Compound, Space group, Functional, Remark, Result
MnNi3Li3O8, C2/m, PBE+U, -, volume 9.3 Å³ per atom
barium ferroniobate, P4/mmm, GGA-PBEsol, not the ground state, lattice constant a 3.993 Å; lattice constant c 8.261 Å; density 6.548 g/cm³; mean distance to the nearest neighbour 2.138 Å
rock-salt SiC, Fm-3m, GFN1-xTB (tight binding), -, energy relative to the P63mc structure 828.0 meV/atom
T′-phase samarium copper oxide, -, WC, -, net moment 1.40 μB per atom